crystal & symmetry & system & method & result \\
\hline
BiO$_{6}$ScSr$_{2}$ & #14 & at 600 K & r²SCAN & lattice thermal conductivity (κ$_{l}$) along [100] 2.0 W/(m K); κ$_{lat}$ (b axis) 1.9 W/(m K); κ$_{L}$ along c 2.1 W/(m K) \\
TaMnFeGe & F-43m & at 300 K & r²SCAN & κ$_{L}$ 21 W/(m K); lattice thermal conductivity κ$_{l}$ in the absence of isotopic disorder 23 W/(m K); lattice thermal conductivity at a grain size of 100 nm 13 W/(m K); lattice heat diffusivity 7.0 mm²/s; volumetric specific heat at constant volume 2.97 MJ/(m³ K); mode-heat-capacity-weighted average anharmonic linewidth as a percentage of frequency 0.36 \\
Al$_{2}$As$_{4}$Ba$_{2}$Sr & #12 & at 300 K & r2SCAN+rVV10 & lattice thermal conductivity (κ$_{l}$) along [100] 2.0 W/(m K); κ$_{lat}$ (b axis) 4.0 W/(m K); κ$_{L}$ along c 1.8 W/(m K) \\
BiLaO$_{6}$Sn & #163 & at 600 K & r²SCAN & κ$_{L}$ 3.2 W/(m K); lattice thermal conductivity κ$_{l}$ in the absence of isotopic disorder 3.2 W/(m K); lattice thermal conductivity at a grain size of 100 nm 2.6 W/(m K); lattice heat diffusivity 1.2 mm²/s; volumetric specific heat at constant volume 2.59 MJ/(m³ K); mode-heat-capacity-weighted average anharmonic linewidth as a percentage of frequency 3.0 \\
KNaO & #129 & at 300 K & r²SCAN & κ$_{L}$ 2.2 W/(m K); lattice thermal conductivity κ$_{l}$ in the absence of isotopic disorder 2.2 W/(m K); lattice thermal conductivity at a grain size of 100 nm 2.0 W/(m K); lattice heat diffusivity 0.94 mm²/s; volumetric specific heat at constant volume 2.33 MJ/(m³ K); mode-heat-capacity-weighted average anharmonic linewidth as a percentage of frequency 5.8 \\
Sr2BiGaSe5 & Cmc21 & at 300 K & r2SCAN+rVV10 & lattice thermal conductivity (κ$_{l}$) along [100] 2.3 W/(m K); κ$_{lat}$ (b axis) 0.76 W/(m K); κ$_{L}$ along c 0.95 W/(m K) \\
Ca$_{2}$O$_{7}$Ru$_{2}$ & #46 & at 300 K & r²SCAN & κ$_{L}$ 2.1 W/(m K); lattice thermal conductivity κ$_{l}$ in the absence of isotopic disorder 2.1 W/(m K); lattice thermal conductivity at a grain size of 100 nm 1.8 W/(m K); lattice heat diffusivity 0.80 mm²/s; volumetric specific heat at constant volume 2.66 MJ/(m³ K); mode-heat-capacity-weighted average anharmonic linewidth as a percentage of frequency 5.4 \\
HfIn$_{3}$Sc$_{3}$Se$_{8}$ & #166 & at 300 K & r2SCAN+rVV10 & κ$_{L}$ 0.80 W/(m K); lattice thermal conductivity κ$_{l}$ in the absence of isotopic disorder 0.81 W/(m K); lattice thermal conductivity at a grain size of 100 nm 0.71 W/(m K); lattice heat diffusivity 0.53 mm²/s; volumetric specific heat at constant volume 1.52 MJ/(m³ K); mode-heat-capacity-weighted average anharmonic linewidth as a percentage of frequency 5.9 \\
BaCa$_{4}$Co$_{2}$N$_{4}$ & #130 & at 600 K & r²SCAN & lattice thermal conductivity (κ$_{l}$) along [100] 1.8 W/(m K); κ$_{lat}$ (b axis) 1.8 W/(m K); κ$_{L}$ along c 2.9 W/(m K) \\
Pr2SnS5 & Pbam & at 300 K & r²SCAN & κ$_{L}$ 2.2 W/(m K); lattice thermal conductivity κ$_{l}$ in the absence of isotopic disorder 2.2 W/(m K); lattice thermal conductivity at a grain size of 100 nm 1.8 W/(m K); lattice heat diffusivity 1.3 mm²/s; volumetric specific heat at constant volume 1.71 MJ/(m³ K); mode-heat-capacity-weighted average anharmonic linewidth as a percentage of frequency 2.6 \\
half-Heusler PtSnTi & - & at 300 K & r²SCAN & κ$_{L}$ 19 W/(m K); lattice thermal conductivity κ$_{l}$ in the absence of isotopic disorder 19 W/(m K); lattice thermal conductivity at a grain size of 100 nm 7.9 W/(m K); lattice heat diffusivity 9.4 mm²/s; volumetric specific heat at constant volume 1.97 MJ/(m³ K); mode-heat-capacity-weighted average anharmonic linewidth as a percentage of frequency 0.55 \\
Co3O4 & Fd-3m & at 600 K & r2SCAN+U & κ$_{L}$ 29 W/(m K); lattice thermal conductivity κ$_{l}$ in the absence of isotopic disorder 29 W/(m K); lattice thermal conductivity at a grain size of 100 nm 16 W/(m K); lattice heat diffusivity 7.2 mm²/s; volumetric specific heat at constant volume 3.96 MJ/(m³ K); mode-heat-capacity-weighted average anharmonic linewidth as a percentage of frequency 0.79 \\
Ba$_{4}$Mn$_{3}$O$_{12}$Zr & #166 & at 300 K & r2SCAN+U & lattice thermal conductivity (κ$_{l}$) along [100] 5.3 W/(m K); κ$_{lat}$ (b axis) 5.3 W/(m K); κ$_{L}$ along c 5.7 W/(m K) \\
B$_{12}$MgSi$_{2}$ & #62 & at 300 K & r²SCAN & κ$_{L}$ 22 W/(m K); lattice thermal conductivity κ$_{l}$ in the absence of isotopic disorder 23 W/(m K); lattice thermal conductivity at a grain size of 100 nm 9.4 W/(m K); lattice heat diffusivity 9.7 mm²/s; volumetric specific heat at constant volume 2.27 MJ/(m³ K); mode-heat-capacity-weighted average anharmonic linewidth as a percentage of frequency 0.70 \\
delafossite CuFeO2 & R-3m & at 600 K & r2SCAN+U & κ$_{L}$ 9.3 W/(m K); lattice thermal conductivity κ$_{l}$ in the absence of isotopic disorder 9.4 W/(m K); lattice thermal conductivity at a grain size of 100 nm 6.2 W/(m K); lattice heat diffusivity 2.7 mm²/s; volumetric specific heat at constant volume 3.40 MJ/(m³ K); mode-heat-capacity-weighted average anharmonic linewidth as a percentage of frequency 5.1 \\
Al$_{2}$MnTe$_{4}$ & #82 & at 600 K & r2SCAN+rVV10 & lattice thermal conductivity (κ$_{l}$) along [100] 2.0 W/(m K); κ$_{lat}$ (b axis) 2.0 W/(m K); κ$_{L}$ along c 2.5 W/(m K) \\